Calculated properties

crystal	symmetry	system	method	remark	result
SiSn	P3m1	-	GFN1-xTB (tight binding)	-	V/N 27.3 Å³/atom
Sr₃HfMn₂O₉	#99	-0.75% biaxial strain in the (001) plane	PET-OMat-S (machine-learned potential)	doubtful	V/N 12.5 Å³/atom
NbMoS4	P-6m2	at 1.5 GPa	PBE+D3(BJ)	-	unit-cell parameter a 3.208 Å; unit-cell parameter c 11.76 Å; ρ_calc 5.024 g/cc; mean nearest-neighbour distance 2.425 Å; mean distance d_avg of the 6 nearest atoms from the Nb site 2.443 Å
Cs₂PbSnCl₆	#123	+1.8% shear strain between [110] and [001]	PET-MAD-S 1.6 (machine-learned potential)	-	strain energy per atom 0.209 meV/atom; shear stress τ 0.103 GPa
rock-salt SnSe	Fm-3m	+1.6% biaxial strain in the (001) plane	r²SCAN	-	strain energy per atom 5.820 meV/atom; average in-plane stress (σ_xx + σ_yy)/2 (tensile > 0) 2.097 GPa
BaAl₂SnO₆	#123	-	GGA-PBE	-	ρ_calc 6.100 g/cc; mean nearest-neighbour distance 2.032 Å; unit-cell parameter a 3.845 Å; unit-cell parameter c 7.474 Å; mean distance d_avg of the 12 nearest atoms from the Sn site 2.593 Å
GaAl₂P₃	#156	on the lattice of GaAl2As3	GLLB-SC	-	hole effective mass m_h* harmonically averaged over directions 0.282 mₑ
hexagonal WC	P-6m2	+2.4% shear strain between [1-100] and [11-20]	WC	-	electronic density of states near the Fermi level (within about 0.2 eV) 0.146 states/eV per atom; strain energy per atom 4.283 meV/atom; shear stress τ 5.708 GPa